At the hybrid DFT (HSE06) level, MgCd3Se4 (I-42m) shows a lattice thermal conductivity along a at 300 K by the Boltzmann equation in HSE06 of 6.11 W/(m K), a lattice thermal conductivity along b at 300 K by the Boltzmann equation in HSE06 of 6.11 W/(m K), a lattice thermal conductivity along c at 300 K by the Boltzmann equation in HSE06 of 5.86 W/(m K), a free path beyond which half of the heat is carried at 300 K by the Boltzmann equation in HSE06 of 191.9 nm, a mean lattice thermal conductivity with one isotope of each element at 300 K by the Boltzmann equation in HSE06 of 6.13 W/(m K) and a share of the heat-carrying phonons' scattering that is by four-phonon collisions at 300 K by the Boltzmann equation in HSE06 of 17.7 %.

At the hybrid DFT (HSE06) level, Ti3ZrPb4O12 (I4mm) shows a calculated band gap with spin-orbit coupling of 3.25 eV, a density of 7.54 g/cm³ and an energy above competing phases of 23 meV/atom.

According to r2SCAN with independent particles and HSE06's gap, where absorption reaches 1 per μm, PbRbIO6 (P6_322) (gap: HSE06, wavelength: 589, thickness: 500) (remark: by direct transitions alone, 0.85 eV above the indirect gap) has a photon energy at which absorption reaches 1 per μm of 4.01 eV.

According to DFT (r2SCAN), Bi4Cd3Ba2 (Cmce) has a spin polarisation of the current, negative for the minority spin of 0.00 %, a lowest plasma frequency of any direction of 1.19 eV, a highest plasma frequency of any direction of 4.30 eV, a resistivity times mean free path of 40.6 10⁻¹⁶ Ω m², a resistivity times mean free path, along the best axis of 19.7 10⁻¹⁶ Ω m² and a resistivity times mean free path, along the worst axis of 134.6 10⁻¹⁶ Ω m².

At the DFT (r2SCAN) level, GaFe15Ge4 (P4/mmm) shows a largest atomic moment of 2.74 μB, a magnetisation of 1.82 T, a size of the spin polarisation at Fermi level of 18 % and a lead of parallel spins over the best other order of 45 meV per magnetic atom.

At the hybrid DFT (HSE06) level, Ba4SrO5 (I4/m) shows a formation energy of -2.58 eV per atom.

At the DFT (r2SCAN) level, Al2Cu3Sc (P6_3/mmc) shows a calculated band gap of 0.00 eV.

According to r2SCAN+rVV10, VPaO5(22-1) (C2/c) (remark: perhaps lowered by a distortion) has a surface energy of 0.89 J/m².

At the DFT (r2SCAN) level, Sc2Ge2O7 (P21/c) (remark: without LO-TO splitting) shows a highest zone-center phonon of 1073 cm⁻¹.

At the DFT-PBEsol level, TaSc3N4 (Cmmm) shows a shear modulus of 187 GPa and a Young's modulus of 448 GPa.

At the DFT (r2SCAN) level, InYS3 (P2_1/m) shows an electronic permittivity by r2SCAN of 5.26.

According to DFT (r2SCAN), Ir2La5 (C2/c) has a formation energy of -0.61 eV per atom.